{"formula": "rhombohedral ordered Mo1.5W1.5Si", "sg": "R32, No. 155", "xc": "WC", "average DOS within approximately ±0.4 eV of the Fermi level [states/eV per atom]": 0.459, "enthalpy of mixing ΔH_mix from the Pm-3n end members Mo3Si and W3Si [meV per atom]": -3.306}
{"formula": "monoclinic K2CdPbO4", "sg": "P2/m, No. 10", "case": "neutral Xe interstitial (Xe_i), 32-atom supercell, elemental reference states", "xc": "SevenNet-0 (machine-learned potential)", "formation enthalpy [eV]": 5.96}
{"formula": "trigonal RbGaBiH", "sg": "P3m1, No. 156", "case": "neutral missing H atom (v_H), supercell of 36 atoms", "xc": "r2SCAN meta-GGA", "mean outward relaxation of the nearest neighbours around the defect [Å]": 0.041, "greatest distance moved by any host atom [Å]": 0.052}
{"formula": "trigonal PtCuBi2", "sg": "P-3m1, No. 164", "xc": "r2SCAN meta-GGA", "atomic volume [Å^3/atom]": 22.3}
{"formula": "orthorhombic ordered Ga0.4Al0.6As0.8Sb0.2", "sg": "Imm2, No. 44", "case": "(010) facet, slab thickness = 4.1 Å", "xc": "PET-MAD-S 1.6 (machine-learned potential)", "surface energy γ [J m-2]": 0.61}
{"formula": "orthorhombic BaSrCu3O5", "sg": "Amm2, No. 38", "xc": "PBEsol+DMFT", "highest long-lived on-site d-electron moment in the paramagnetic (PM) phase [μ_B]": 0.382, "largest instantaneous d-shell magnetic moment [μ_B]": 0.914, "quasi-particle mass in units of the bare band mass": 3.207}
{"formula": "monoclinic Si5CGe4", "sg": "Cm, No. 8", "case": "(010) facet, slab thickness = 3.7 Å", "xc": "N12-SX", "theoretical minimum direct energy gap [eV]": 1.576}
{"formula": "tetragonal VPd5As", "sg": "P4/mmm, No. 123", "case": "Pd-site Zn (Zn_Pd) (11-fold site), substitution level 1/20", "xc": "r2SCAN meta-GGA", "lattice constant a [Å]": 3.945, "cell parameter along the c axis [Å]": 7.002, "mean dopant–neighbour distance over the 11 closest atoms [Å]": 2.755, "relative change in mean atomic volume [%]": 0.431}
{"formula": "21R-carborundum", "sg": "R3m, No. 160", "case": "Si-site Na (Na_Si) (site 6 of 7), 14.3% Na substitution", "xc": "r2SCAN meta-GGA", "remark": "doubtful: the moment doesn't fit the electron count, so bands are partly filled on this k-mesh", "net magnetic moment of the simulation cell (spin only) [μ_B]": 0.876, "largest atomic spin magnetic moment [μ_B]": 0.330}
{"formula": "rhombohedral Y2Pt6Si", "sg": "R-3m, No. 166", "case": "(0001) facet, slab thickness = 11.5 Å", "xc": "AM05", "WF [eV]": 4.82}
{"formula": "Mn10Ge3Si3", "sg": "P-62m", "case": "neutral N interstitial, 32-atom cell", "xc": "HISS", "average DOS within approximately ±0.4 eV of the Fermi level [states/eV per atom]": 0.329, "spin polarization around the Fermi energy [%]": -30.74, "net magnetic moment of the simulation cell (spin only) [μ_B]": 65.55, "largest atomic spin magnetic moment [μ_B]": 3.839}
{"formula": "AgRhF5", "sg": "C2/c", "xc": "r²SCAN+rVV10", "average DOS within approximately ±0.4 eV of the Fermi level [states/eV per atom]": 0.455, "spin polarization around the Fermi energy [%]": -67.53, "largest atomic spin magnetic moment [μ_B]": 0.418}
{"formula": "trigonal FeCo3Pd2", "sg": "P-3m1, No. 164", "case": "(10-10) facet, slab thickness = 6.8 Å", "xc": "PET-OMat-S (machine-learned potential)", "surface energy γ [J m-2]": 1.78}
{"formula": "germanium-III", "case": "(100) facet, H-terminated 8.9 Å slab", "xc": "HSE06 hybrid DFT", "theoretical bandgap energy [eV]": 1.69}
{"formula": "monoclinic Cd2SnBr6", "sg": "C2/m, No. 12", "case": "nanosheet, 1 ML", "xc": "HSE06+D3", "theoretical bandgap energy [eV]": 3.59}
{"formula": "monoclinic ScInTe3", "sg": "Cc, No. 9", "case": "Sc-site Lu (Lu_Sc), substitution level 1/6", "xc": "GGA-PBEsol", "remark": "doubtful: it includes the strain energy of another functional's geometry", "substitution energy E_sub [eV]": -0.11}
{"formula": "rhombohedral PtNi2Si4", "sg": "R-3m, No. 166", "xc": "SCAN+rVV10", "average DOS within approximately ±0.2 eV of the Fermi level [states/eV per atom]": 0.255}
{"formula": "tetragonal LaIr2GeP", "sg": "P4/nmm, No. 129", "case": "(100) facet, slab thickness = 4.1 Å", "xc": "PET-OMat-S (machine-learned potential)", "surface energy γ [J m-2]": 1.04}
{"formula": "triclinic NbS2F2", "sg": "P-1, No. 2", "case": "nanosheet, 1 ML", "xc": "r²SCAN+D3(BJ)", "conduction band minimum below the vacuum level [eV]": 3.80}
{"formula": "rhombohedral Fe6IrGa", "sg": "R-3m, No. 166", "case": "neutral missing Fe atom (v_Fe) (next to 4 Fe, 3 Ga and 1 Ir), supercell of 32 atoms", "xc": "r2SCAN meta-GGA", "mean outward relaxation of the nearest neighbours around the defect [Å]": -0.082, "greatest distance moved by any host atom [Å]": 0.137}
{"formula": "CaMg3", "sg": "P63/mmc", "xc": "r2SCAN meta-GGA", "average DOS within approximately ±0.4 eV of the Fermi level [states/eV per atom]": 0.551}
{"formula": "monoclinic Sc3SnO", "sg": "C2/m, No. 12", "case": "Sn-site Ti (Ti_Sn), substitution level 1/6", "xc": "PBEsol+DMFT", "highest long-lived on-site d-electron moment in the paramagnetic (PM) phase [μ_B]": 0.441, "largest instantaneous d-shell magnetic moment [μ_B]": 1.705}
{"formula": "trigonal ordered Cd0.125Zn0.875S0.75Te0.25", "sg": "P3m1, No. 156", "case": "Te-site I (I_Te) (site 1 of 2), 25% I substitution", "xc": "r2SCAN meta-GGA", "theoretical occupied-unoccupied gap [eV]": 0.000}
{"formula": "monoclinic Hf2IrSi2", "sg": "C2/m, No. 12", "case": "Si-site Zn (Zn_Si), substitution level 1/12", "xc": "HSEsol", "average DOS within approximately ±0.4 eV of the Fermi level [states/eV per atom]": 0.236}